First-principles data

With PBEsol, we obtain for FeIrB in Fdd2 a D(E) averaged from about 0.4 eV below to about 0.4 eV above EF of 0.657 states/eV per atom, a spin polarization near EF of -32.04 % and a highest spin magnetic moment among all atomic sites of 2.298 μB.

Calculations on a (10-10)-oriented film of Cu5Al (about 8 Å thick ({11-20} on the underlying hexagonal axes)) with r2SCAN yield an electron work function of 4.5 eV.

Calculations on a neutral Ta vacancy in Hf2TaGe2 in P4/mbm (30-atom cell) with LAK yield a D(E) averaged from about 0.4 eV below to about 0.4 eV above EF of 0.411 states/eV per atom.

Calculations on Ba substituting for K in KCuS in P63/mmc (1 in 8) with r2SCAN+D3(BJ) (remark: doubtful: the moment doesn't fit the electron count, so bands are partly filled on this k-mesh) yield a theoretical widest band gap in the vicinity of the Fermi level of 0.940 eV and a theoretical energy gap between occupied and unoccupied states of 0.000 eV.

With r2SCAN+SOC, we obtain for a neutral tungsten-on-titanium antisite defect (W_Ti) (12-fold site) in Ti4WIn3 in P4/mmm, tetragonal (32-atom cell, from the pure elements) (remark: doubtful: it includes the strain energy of another functional's geometry) an E_f of 2.2 eV.

Calculations on an iron atom occupying a magnesium lattice site (Fe_Mg) (site 2 of 3) in wadsleyite (magnesium orthosilicate) in Imma, orthorhombic (1 in 16) with PBEsol+SOC yield a net spin magnetization integrated over the cell of 3.996 μB, a highest spin magnetic moment among all atomic sites of 3.535 μB and a maximum absolute site-resolved orbital moment m_orb of 0.087 μB.

Calculations on IrRh2Ni2Al5 in R3m, rhombohedral with r2SCAN yield a lattice parameter a of 4.159 Å and a lattice parameter c of 25.56 Å.

Calculations on the Sr2GdO4 (010) surface in Pbam, orthorhombic (10.0 Å film) with HSE06 yield a net magnetization of 0.9 μB per atom.

Calculations on a two-dimensional structure of tin ditelluride in R-3m, rhombohedral (1 layer) with SCAN+rVV10 yield a formation energy per atom of 0.0 eV atom⁻¹.

With PBEsol, we obtain for CoAgAl2 in Fm-3m, cubic a lowest optical-branch frequency at the BZ center (negative for an imaginary mode) of 130.0 cm^-1.

With r2SCAN, we obtain for ordered Ga0.5Al0.5Sb in I-42d, tetragonal a cell volume per atom of 29 Å3/atom.

With PBEsol, we obtain for a (010)-oriented film of WPt2 (about 8 Å thick, with Ir for the outermost Pt) an electron work function of 5.1 eV.

With PBEsol, we obtain for an indium atom occupying a tin lattice site (In_Sn) (9-fold site) in LaRh6Sn4 in P-6m2, hexagonal (1 in 12) a D(E) averaged from about 0.4 eV below to about 0.4 eV above EF of 0.512 states/eV per atom.

Calculations on a copper atom occupying a cadmium lattice site (Cu_Cd) in rock-salt cadmium selenide (1 in 16) with PET-OMat-S (machine-learned potential) yield a substitution energy of 1.2 eV.

Calculations on a silver atom occupying a ruthenium lattice site (Ag_Ru) in YRuGa5 in P4/mmm, tetragonal (1 in 4) with HSE06 yield a D(E) averaged from about 0.4 eV below to about 0.4 eV above EF of 0.258 states/eV per atom.

With HSE06, we obtain for a niobium atom occupying a tungsten lattice site (Nb_W) in V3W in P4/mmm, tetragonal (1 in 8) a D(E) averaged from about 0.4 eV below to about 0.4 eV above EF of 1.086 states/eV per atom.

With r2SCAN, we obtain for MoPt7N16 in P-1 (far pair) a minimum distance between the two molybdenum atoms of 4.845 Å.

Calculations on a (110)-oriented film of Sc2ZrZn (about 9 Å thick (on the ordered crystal's own axes)) with HSE06 yield a D(E) averaged from about 0.2 eV below to about 0.2 eV above EF of 0.452 states/eV per atom.

With optB86b-vdW, we obtain for the Ta8Ag (110) surface in I4/mmm, tetragonal (13.6 Å film) (remark: doubtful: it includes the strain energy of another functional's geometry) a γ_surf of 3.0 J/m2.

Calculations on a (001) film of Ni2Al5 (about 10 Å thick) with LDA yield an electron work function of 4.6 eV.

Calculations on the antifluorite dimagnesium carbide (111) surface (12.5 Å film) with SCAN yield a theoretical min. direct gap of 0.956 eV.

Calculations on an aluminum atom occupying an indium lattice site (Al_In) in HfAuIn in P-6m2, hexagonal (1 in 12) with PBEsol (remark: doubtful) yield a D(E) averaged from about 0.4 eV below to about 0.4 eV above EF of 0.475 states/eV per atom.

With LDA, we obtain for the LaCoC (001) surface in P2_1/c, monoclinic (11.1 Å film) a D(E) averaged from about 0.2 eV below to about 0.2 eV above EF of 0.740 states/eV per atom.

With PBEsol, we obtain for ZnSnPBi in Cc, monoclinic a cell volume per atom of 27 Å3/atom.

Calculations on CsRbK2Na4Se4 in I4mm with PET-OMat-S (machine-learned potential) yield a transverse wave speed cT in a polycrystalline solid of 1.759 km s⁻¹ and a θD^el of 184.2 K.

With revTPSS, we obtain for the TiSnS4 (110) surface in Imma, orthorhombic (7.5 Å film) a theoretical min. direct gap of 0.745 eV.

With LDA, we obtain for a lead atom occupying an aluminum lattice site (Pb_Al) in a sheet of aluminum chloride (1 in 8) a CBM depth below vacuum of 6.9 eV.

Calculations on the (100) surface of ScAlGe in Cmcm (9.8 Å film) with sX-LDA (remark: doubtful: it includes the strain energy of another functional's geometry) yield a γ_surf of 1.4 J/m2.

Calculations on the SrCu2Se2 (11-20) surface in P-3m1, trigonal (4.1 Å film) with HSE06 yield a CBM depth below vacuum of 2.3 eV.

Calculations on a two-dimensional structure of ordered ZrS1.5Se0.5 in Pmn2_1, orthorhombic (2 layers) with HSE06+D3 yield a mean nearest-neighbour distance of 2.574 Å, a vertical distance between the top and bottom atoms of 9.276 Å and a mean interlayer spacing ⟨d⟩ of 6.230 Å.

With PBEsol, we obtain for WTa4Nb2 in Cm a D(E) averaged from about 0.4 eV below to about 0.4 eV above EF of 1.169 states/eV per atom and an energy relative to the composition-weighted average of WNb6 and WTa6 in their C2/m forms of -1.445 meV/atom.

Calculations on a lutetium atom occupying a scandium lattice site (Lu_Sc) (15-fold site) in Sc5Si3 in P6_3/mcm, hexagonal (1 in 30) with r2SCAN yield a lattice parameter a of 7.897 Å, a lattice parameter c of 5.840 Å, a mean dopant-site bond length (CN = 15) of 3.270 Å and a relative change in mean atomic volume of 0.409 %.